Computed values

When the $\mathrm{Nb_{Zr}}$ defect (site 1 of 2) in ZrCo$_{3}$B$_{2}$ (R-3m, #166) (1 of 6 replaced) is calculated with MS0 (remark: doubtful: it includes the strain energy of another functional's geometry), the ΔE$_{sub}$ is 0.64 eV.
When the (10-10) surface of Sr6RhGa2 (P-62m) (15.3 Å film) is calculated with DFT (r2SCAN), the surface energy σ is 0.51 J m⁻².
We ran hybrid DFT (HSE06) on NaPrS$_{2}$ (Fddd, #70) and found that its calculated bandgap is 2.20 eV.
We ran DFT-PBEsol on a (010) film of Ni5Si (about 11 Å thick, with Cu for the outermost Ni) and found that its density of states N(E) averaged over approximately E$_{F}$ ± 0.2 eV is 0.874 states/eV per atom.
When the $\mathrm{Ni_{Pt}}$ defect in Y$_{3}$IrPtAgIn$_{3}$ (P3, #143) (1 of 6 replaced) is calculated with BEEF-vdW, the density of states N(E) averaged over approximately E$_{F}$ ± 0.4 eV is 0.565 states/eV per atom.
We ran DFT (r2SCAN) on YScAgCu (P4mm, #99) and found that its density of states N(E) averaged over approximately E$_{F}$ ± 0.4 eV is 0.723 states/eV per atom.
We ran DFT (r2SCAN) on YScInAl (P4mm) and found that its unit-cell parameter a is 3.558 Å and its unit-cell parameter c is 7.208 Å.
When the (110) surface of TiNb2Mo (F-43m) (4.5 Å film) is calculated with mBEEF, the density of states N(E) averaged over approximately E$_{F}$ ± 0.2 eV is 1.433 states/eV per atom.